DFT results

- cesium hexafluorozirconate [P$\bar{3}$m1]: GGA-PBE E$_f$ -3.44 eV per atom
- SnGeSe$_2$ [P2$_1$/m]: rev-vdW-DF2 E$_f$ -0.35 eV per atom
- tantalum diphosphide [C2/m]: PET-OMat-S+D3(BJ) (machine-learned potential) E$_f$ -0.71 eV per atom
- MoWS$_3$Se [Cm]: PET-MAD-S 1.6+D3(BJ) (machine-learned potential) E$_f$ -0.96 eV per atom
- Al$_2$InCaAs [P3m1]: revPBE (remark: doubtful: it includes the strain energy of another functional's geometry) E$_f$ -0.24 eV per atom
- Cs3HF2 [Immm]: GGA-PBEsol E$_f$ -1.85 eV per atom
- AlGa$_3$Sb$_3$Bi [Pmm2]: GGA-PBEsol E$_f$ -0.06 eV per atom
- silicon arsenide, freestanding sheet: DFT-LDA E$_f$ -0.01 eV per atom
- Zr$_2$CSi [Pmc2$_1$]: optB88-vdW (remark: doubtful: it includes the strain energy of another functional's geometry) E$_f$ -0.46 eV per atom
- Ti$_2$ZrHfSi$_3$Ge [Pm]: SCAN (remark: doubtful: it includes the strain energy of another functional's geometry) E$_f$ -0.78 eV per atom
- HfZrSe2Te2 [Pm]: GGA-PBE (remark: doubtful: it includes the strain energy of another functional's geometry) E$_f$ -1.08 eV per atom
- Ni6CuIn3Au2 [Pmm2]: GGA-PBE (remark: doubtful: it includes the strain energy of another functional's geometry) E$_f$ 0.04 eV per atom
- Bi$_2$Se$_2$IBr [Pmn2$_1$]: r2SCAN meta-GGA E$_f$ -0.62 eV per atom
- Sb4Se3Te3 [Cm]: PBE+D3(BJ) E$_f$ -0.18 eV per atom
- HfSbCl [P3m1], freestanding sheet, layer count 1: DFT-LDA (remark: doubtful: it includes the strain energy of another functional's geometry) E$_f$ -0.95 eV per atom
- InNi$_2$ZrCd [Cmmm]: DFT-LDA (remark: doubtful: it includes the strain energy of another functional's geometry) E$_f$ -0.23 eV per atom